Computed values

r2SCAN+rVV10 predicts that NiSe6Br2 [P-1] (on the lattice of PdSe6Br2) (remark: without LO-TO splitting) has a top zone-centre optical mode of 315 cm-1.
MEAM (force field) predicts that PtV [No. 123] (-2% biaxial strain in the (001) plane) (remark: without LO-TO splitting) has a top zone-centre optical mode of 258 cm-1.
HSE06+D3(BJ) predicts that silicon monotelluride [No. 36] (remark: without LO-TO splitting) has a top zone-centre optical mode of 547 cm-1.
PET-OMat-S (machine-learned potential) gives ordered Zr4Al0.5Ga0.5 [No. 83] (remark: without LO-TO splitting) a top zone-centre optical mode of 256 cm-1.
DFT-PBEsol predicts that LaPbSbO6 [P312] (+2% biaxial strain in the (11-20) plane, other dimensions held) (remark: without LO-TO splitting) has a top zone-centre optical mode of 608 cm-1.
DFT-PBEsol gives PbSnMg2S2Se2 [No. 8] (+1% uniaxial strain along [001]) (remark: without LO-TO splitting) a top zone-centre optical mode of 257 cm-1.
MACE-MPA-0 (machine-learned potential) gives TaNb2Si6 [C222] (remark: without LO-TO splitting) a top zone-centre optical mode of 389 cm-1.
DFT-r2SCAN gives BiSbO3 [No. 33] (-3% uniaxial strain along [100]) (remark: without LO-TO splitting) a top zone-centre optical mode of 670 cm-1.
MACE-MPA-0 (machine-learned potential) gives MoZrSi [No. 189] (remark: without LO-TO splitting) a top zone-centre optical mode of 420 cm-1.
SevenNet-l3i5 (machine-learned potential) gives Mo2NbSiC4 [No. 156] (remark: doubtful: it relaxed to a cell whose proportions differ from the given one's by over 8%; without LO-TO splitting) a top zone-centre optical mode of 825 cm-1.
DFT-r2SCAN predicts that TiBa2GeO6 [No. 225] (remark: without LO-TO splitting) has a top zone-centre optical mode of 718 cm-1.
DFT-r2SCAN gives IrCo3Nb4 [No. 139] (-4.5% uniaxial strain along [110], other dimensions held) (remark: without LO-TO splitting) a top zone-centre optical mode of 302 cm-1.